Simulation summary

the gas-phase dissociation n-C6H14⁺ → nBu⁺ (rearranged) + C2H5, parent molecule: hexane / ωB97M-V//ωB97X-D3(BJ) (remark: not checked against measurements) / dissociation energy at 0 K 0.80 eV
amorphous In-Ga-Zn-O (In:Ga:Zn = 3:1:2), O atom (bonded to 1 In, 1 Ga and 1 Zn; 3.78 Å from the defect) at an O vacancy (charge +2; the missing O was bonded to 1 In and 3 Zn; nearest metals Zn at 2.2 Å, In at 2.3 Å, Zn at 2.5 Å, Zn at 2.5 Å and Zn at 3.4 Å) / r2SCAN (remark: such values missed their lab check; a learned potential made the glass) / quadrupole coupling C_Q of ¹⁷O 4.69 MHz / field-gradient asymmetry η 0.32
BFBr + Br channel of gas-phase BFBr2 dissociation / PBE0-D3(BJ)//ωB97X-D3(BJ) (remark: not checked against measurements) / bond dissociation energy at 0 K 4.27 eV
RhCl(PF3)2 + CH3OH → RhH(CH3O)Cl(PF3)2 (gas phase, oxidative addition) / ωB97X-D3(BJ) (remark: a species has a lower, rearranged form) / O-H distance (broken bond, in the product) 2.87 Å / O-H Mayer bond order (broken bond, in the product) 0.03 / Rh-O distance (new bond in the product) 1.95 Å / Rh-O Mayer bond order (new bond in the product) 0.69 / Rh-H distance (new bond in the product) 1.51 Å / Rh-H Mayer bond order (new bond in the product) 0.90
6.25 cat.% Al + 6.25 cat.% Y co-doped tetragonal Hf0.5Zr0.5O2 (P42/nmc) with compensating O vacancies on 3.12% of O sites, cell and ions relaxed to zero stress, single Hf14Zr14Al2Y2O62 SQS cell / HSE06 (remark: not checked against measurements; the tetragonal cell is distorted, and is tetragonal only on average) / mean optical permittivity 4.39
amorphous oxide of In and Zn in the atomic ratio 1:3, In atom (bonded to 5 O; 3.66 Å from the defect) at interstitial H (charge -1; as a hydroxyl; nearest metals In at 2.4 Å, Zn at 2.5 Å, Zn at 2.6 Å, Zn at 2.8 Å and Zn at 2.9 Å) / r2SCAN (remark: not checked against measurements; a learned potential made the glass; it may ionize in a larger cell; metals trap two of the electrons, and in HSE06 such forms are almost never as stable as charge +1; includes a lasting rearrangement of the glass; without the cell's charged background, about 0.2 eV higher per unit of positive charge; with the core hole its sign may differ) / initial-state In 1s binding-energy shift (relative to its element's mean in the defect-free film) 0.06 eV / initial-state In 1s binding-energy shift (relative to the same atom without the defect) 0.09 eV
α-quartz SiO2 (P3221), As on Si's site next to B on Si's site, charge +1, spin 1/2, about C1 symmetry, nucleus: O with 2 Si at 1.61 to 1.63 Å, 4.72 Å from the atom with the most spin / HSE06 (remark: HSE06, which gave the structure, may spread the hole too far) / isotropic ¹⁷O hyperfine coupling a -5.12 MHz / axial ¹⁷O hyperfine coupling b (A∥ = a + 2b) -1.89 MHz / quadrupole coupling eQVzz/h of ¹⁷O -5.64 MHz / field-gradient asymmetry η 0.27 / net spin on the atom (in its Voronoi cell) 0.010 electrons / net s spin on the atom (in its PAW sphere) 0.001 electrons
ZrO2:Y (Pca2₁, 6.25% cation-site substitution, 1.56% of O sites vacant for charge balance), cell relaxed to zero stress, single Zr30Y2O63 SQS, all units switched together via the tetragonal structure / LDA (remark: the same calculation in r2SCAN+rVV10 missed its lab check; real films switch at far lower fields) / intrinsic coercive field from the path's steepest slope (forward) 8.6 MV/cm / intrinsic coercive field from the path's steepest slope (backward) 8.0 MV/cm
gas-phase ion-pair formation e⁻ + Ru(EtCp)Me → Ru(EtCp)⁺ + CH3⁻ + e⁻ / B2GP-PLYP-D3(BJ)//ωB97X-D3(BJ) (remark: not checked against measurements) / thermochemical threshold energy at 0 K 8.45 eV
amorphous In2O3, O atom (bonded to 3 In; 3.05 Å from the defect) at interstitial H (charge +1; as a hydroxyl; nearest metals In at 2.7 Å, In at 2.8 Å, In at 3.1 Å, In at 3.2 Å and In at 3.2 Å) / r2SCAN (remark: such values missed their lab check; a learned potential made the glass; includes a lasting rearrangement of the glass) / quadrupole coupling C_Q of ¹⁷O 4.44 MHz / field-gradient asymmetry η 0.45
pristine RuAl (110) facet, O atom (bonded to C and Ti, and to Ru of the surface) of intact adsorbed Ti(OMe)4, at a coverage of 1.00/nm² / PBEsol ΔSCF on r2SCAN+rVV10 geometries (remark: its lab check passed, but had no case like this) / core-level O 1s binding energy (from the Fermi level, calibrated to one measured line) 531.32 eV
isolated system of one neutral nickel atom and one neutral rubidium atom, head-on impact, CM-frame energies, lowest electronic state obtained / scalar-relativistic LDA (remark: not checked against measurements) / distance of closest approach (at 1000 eV) 0.586 Å / distance of closest approach (at 3000 eV) 0.4077 Å
bare W(100) slab, one impact of a neutral 25 eV He atom, normal impact, in-plane distance from the aim point 0.53 Å for outermost-layer W and 1.73 Å for W at depth 1.5 Å, sample at 0 K, depths referenced to the topmost host atom, negative outward / r2SCAN molecular dynamics (remark: one trajectory, not a mean) / depth of the projectile (at 13.1 fs) -1.13 Å / depth of the projectile (at 17.1 fs) -1.61 Å / depth of the projectile (at 20.9 fs) -2.12 Å / depth of the projectile (at 24.8 fs) -2.65 Å / depth of the projectile (at 28.6 fs) -3.18 Å
Si3≡C• dangling bond near the Al2O3/4H-SiC(0001) interface, 0.9 Å into the 4H-SiC from interface 2, the C face, (000-1), of 4H-SiC against Al2O3, total charge 0, reaction: C• + H2 → C-H + H / LC-ωPBE + transition-state theory with a kT/h prefactor (remark: one path at one site in one model; the released atom ends up bonded, not free; the products have a lower arrangement; the same calculation in HSE06 missed its lab check) / log10 of the zero-point-corrected reverse rate per second (at 125 °C) 9.0 / log10 of the zero-point-corrected reverse rate per second (at 400 °C) 10.8
Hf0.5Zr0.5O2:Sc (Pca2₁, 6.25% cation-site substitution, 1.56% of O sites vacant for charge balance), (111) film, +2% biaxial strain, Hf15Zr15Sc2O63 SQS cell, single domain, axis 1 = long axis, axis 3 ∥ P (fluorite reference) / r2SCAN+rVV10 (remark: not checked against measurements) / elastic constant C11 311 GPa / elastic constant C22 377 GPa / elastic constant C33 381 GPa / elastic constant C23 117 GPa / elastic constant C13 85 GPa / elastic constant C12 113 GPa
the first transition state in the aqueous cleavage of the Si-C bond of Si(OH)2F-CH2SiH3 (a cluster model of SiC or SiCO) by water, 3 further explicit waters, in pure water, associative path; at this point: Si-O forms and 3 H transfers / ωB97M-V/SMD//B3LYP-D4 / Si-C Wiberg bond order (bond to the leaving group) 0.72 / intrinsic atomic orbital charge on the central Si 1.82 e / intrinsic atomic orbital charge on the leaving C -1.12 e / Si-O Wiberg bond order (forming bond) 0.54
a free-standing (001) film of 6 cation layers cut from polar orthorhombic (Pca21) HfO2, polar axis c, with 2 H2O taken up on each face per 26 Å² cell, faces named by its polarization as cut / r2SCAN+rVV10 (remark: this method missed its lab check; the film left that phase as it relaxed, and what it became depends on the search; rough, as the bare film leaves this phase) / energy change from the bare film (per H2O taken up, negative if favorable) -1.609 eV
loss of O⁻ from gaseous TaO(NH2)3⁻ to give Ta(NH2)3 / ωB97M-V//ωB97X-D3(BJ) (remark: not checked against measurements; the ion is at best metastable; a dipole-bound anion wouldn't show in this basis) / dissociation energy at 0 K 6.50 eV
amorphous La2O3, reaction La-O + HF → La-F + H-O of one molecule with one La-O bond, at one 2.39 Å bond picked as typical, with the attacked La bonded to 6 O, and the leaving O to 4 La at angles of 91°, 99° and 159° to the bond / PBE0-D3(BJ) on r2SCAN+rVV10 geometries (remark: a learned potential made the glass) / computed gap of the cell at Γ (before the molecule comes) 5.65 eV
melt-quenched amorphous InGaZnO4 (quench rate 270 K/ps), O atom (neighbours Zn at 1.91 Å (which has 3 O), Zn at 1.93 Å (4 O), Zn at 2.07 Å (4 O), In at 2.24 Å (5 O); 2.7 Å from the defect) at an O vacancy (charge +1; the missing O was bonded to 2 In, 1 Ga and 1 Zn; nearest metals Ga at 1.9 Å, Zn at 2.0 Å, In at 2.2 Å, In at 2.3 Å and Ga at 3.7 Å) / r2SCAN (remark: not checked against measurements; a learned potential made the glass; it may ionize in a larger cell; this form is never the stable one in HSE06) / isotropic ¹⁷O hyperfine coupling -67.9 MHz / principal ¹⁷O hyperfine value (smallest in size) -63.1 MHz / principal ¹⁷O hyperfine value (middle in size) -63.6 MHz / principal ¹⁷O hyperfine value (largest in size) -77.1 MHz
gas-phase In(OH)⁺ production via e⁻ + In(OH)2 → In(OH)⁺ + OH + 2e⁻ / B2GP-PLYP-D3(BJ)//ωB97X-D3(BJ) (remark: not checked against measurements) / thermochemical threshold energy at 0 K 10.81 eV
second intermediate in the aqueous cleavage of the Si-Si bond of SiF3-SiH3 (a cluster model of silicon) by HF2⁻, 3 further explicit waters, etchant at 1 mol/L, associative path; at this point: adduct / ωB97M-V/SMD//B3LYP-D4 / Si-Si Wiberg bond order (bond to the leaving group) 0.81 / intrinsic atomic orbital charge on the central Si 1.71 e / intrinsic atomic orbital charge on the leaving Si 0.18 e
gaseous CuO, name: copper monoxide / r2SCAN-D4//ωB97X-D3(BJ) / adiabatic ionization energy 9.33 eV
the reaction H2* → 2 H* on Mo(321) precovered with 5.4 SiCl per nm², 1.11 nm² cell / RPBE//rev-vdW-DF2 (remark: an adsorbed state may be short-lived; it may split as it lands; the layer is metastable) / activation barrier from the adsorbed reactant 0.19 eV
WOCl adsorbed on Si-terminated tetragonal WSi2(112) / r2SCAN+rVV10//rev-vdW-DF2 (remark: the same calculation in rev-vdW-DF2 missed its lab check) / adsorption energy (negative if bound) -6.28 eV / formation energy (against W(s), HCl(g), H2O(g) and H2(g)) -2.22 eV
O at the fcc Cu Σ9 (221)[1-10] symmetric tilt GB, 1 solute atom per 0.77 nm² / r2SCAN (remark: not checked against measurements) / free-surface segregation energy from an interstitial site in bulk Cu (negative if bound) (solute left where the cleavage finds it) -1.83 eV
ZrO2:Ca (Pca2₁, 3.12% cation-site substitution, 1.56% of O sites vacant for charge balance), (111) film, 0% biaxial strain, Zr31CaO63 SQS cell, single domain, axis 1 = long axis, axis 3 ∥ P (fluorite reference) / PBEsol (remark: not checked against measurements) / piezoelectric constant d33,f of a clamped film (along its normal) -2.18 pm/V
wurtzite Al0.83Sc0.17N with La on 8.33% of the cation sites, stress-free, one quasi-random Al36Sc8La4N48 cell / r2SCAN (remark: the same calculation in HSE06 missed its lab check) / computed band gap (counting any defect levels) 2.93 eV
non-defect Si–Si bond near the interface of Si(001) covered by Si4O5N2, 0.1 Å into the amorphous Si4O5N2 from interface 2, total charge 0, reaction: Si-Si + HF → Si-F + H-Si / HISS (remark: one path at one site in one model; not checked against measurements) / energy of the transition state relative to the neutral site alone and HF in the gas 1.98 eV / energy of the final state relative to the neutral site alone and HF in the gas 0.68 eV
AlCu (C2/m, No. 12), atomic site-swapping disorder, long-range order parameter S = 0.76, with 1 fully ordered and 0 fully disordered, static lattice, directionally averaged / PBEsol + Kubo-Greenwood (remark: not checked against measurements) / residual resistivity 24.3 μΩ cm
the aqueous cleavage of the Ta-O bond of TaO(OH)2-OTaO(OH)2 (a cluster model of Ta2O5) by H2O2 (keeping its O-O bond), 3 further explicit waters, etchant at 1 mol/L, an alternative to the lowest path found, a path on which the metal first binds the new group / LC-ωPBE-D3(BJ)/SMD//B3LYP-D4 (remark: this method missed its lab check; the metal has fewer neighbors than in many solids, so may react far more easily than its film; the metal may hold too few waters; ωB97M-V's barriers on metals are below measured ones; forms with a further bridge, which can be much lower, were left out) / Gibbs energy barrier at 25 °C (largest rise from the reactants or any minimum reached first) 68.7 kJ/mol
β-Si3N4(0001) slab covered with 6.0 Cl/nm² and 6.0 NH/nm², etch step (*N)2(*NH)SiCl + HF(g) + HF(g) → (*N)2(*NH)SiF + HCl(g) + HF(g) (HF replacing Cl, with a second HF as the proton's relay), 1.50 nm² slab model / r2SCAN+rVV10 (remark: one edge is a state of the slab's back) / lowest unoccupied level of the slab (after the step, with any gaseous product gone, relative to vacuum) -1.82 eV